Calculated properties

AuSn (P63/mmc), NiAs-type structure by r2SCAN → QTAIM atomic charge of Sn surrounded by 6 Au 0.69 e, QB of Au (2 Au + 6 Sn neighbours) -0.69 e
extra Sn atom in amorphous SiO2 with one OH group per six Si, q = +1, ensemble mean over amorphous models, lowest-energy site in each by r2SCAN (remark: the glass is a bond-switching model) → net atomic charge of Sn from Bader analysis 0.88 e, net magnetic moment (spin) 1 μ_B
alpha-SnO (P4/nmm), Na on Sn's site, charge -1, atom: Sn with 4 O at 2.16 to 2.28 Å, 3.4 Å from the defect by r2SCAN → ground-state q_Bader(Sn) 1.32 e, Bader charge difference Δq of Sn (defective minus pristine crystal) 0.00 e